First-principles data

With vdW-DF-cx, we obtain for ZrSnSSe3 (P3m1) (+1% biaxial strain parallel to (0001)) a theoretical band gap E_g of 0.34 eV.
With rSCAN, we obtain for platinum monosilicide (P63mc) (remark: doubtful: it includes the strain energy of another functional's geometry) a ΔE relative to P213 of 43.84 meV atom⁻¹.
Calculations on Li2MgSi2O6 (R-3) (at 3 GPa) with PBE+D3 yield a m_e* of 0.46 m_e.
With r2SCAN, we obtain for K5NaSe3 (P-62m) a directional harmonic mean hole mass ⟨1/m_h*⟩⁻¹ of 1.533 m_e.
Calculations on InGaAl2P4 (R3m) (-3% biaxial strain in the (0001) plane) with GFN1-xTB (tight binding) yield an atomic volume of 21.8 Å3/atom.
Calculations on cadmium(II) carbonate (R-3c) (at the lattice parameters of MgCO3) with PBE0@PBE yield a theoretical E_g^dir of 7.093 eV.
Calculations on Co2ZrSnH6 (Amm2) (+1.6% biaxial strain parallel to (001)) with PBEsol yield a first-shell H bond distance (max.) of 1.755 Å and an ε_⊥ (normal to the (001) plane) of -1.543 %.
With GW (G₀W₀@PBE), we obtain for cubic sodium tetraselenoantimonate (I-43m) (+2% biaxial strain parallel to (001)) a theoretical E_g^dir of 2.106 eV.
With PBE+D3(BJ), we obtain for Mo3ReS8 (Pmm2) (+1% strain along the [100] axis, no transverse cell relaxation) a density of states within about 0.4 eV of the Fermi energy of 0.251 states/eV per atom, a strain energy per atom of 0.845 meV atom⁻¹ and an applied uniaxial stress (σ > 0 for tension) of 1.808 GPa.
Calculations on CdHgZnS3 (P3m1) with SevenNet-0 (machine-learned potential) yield a lowest optical-branch frequency at the BZ center (negative for an imaginary mode) of 31.24 cm^-1.
With BLYP, we obtain for TiSnO4 (R-3m) (remark: doubtful: it includes the strain energy of another functional's geometry) a heat of formation of -2.02 eV/atom.
Calculations on TiMoSe4 (Pmma) with LDA (VWN) yield a theoretical band gap E_g of 0.00 eV.
Calculations on GeSSe (P3m1) with LDA yield a bulk modulus B of 41 GPa.
With LAK, we obtain for CePd2Si2 (I4/mmm) (-2.4% biaxial strain in the (001) plane) a D(E_F) of 0.941 states/eV per atom.
Calculations on Nb2TiVO8 (Cm) with PBEsol yield a heat of formation of -2.67 eV/atom.
Calculations on TiPt3SSe7 (P3m1) (-2.4% biaxial strain parallel to (11-20)) with PBE+D3(BJ) yield a theoretical band gap E_g of 0.00 eV.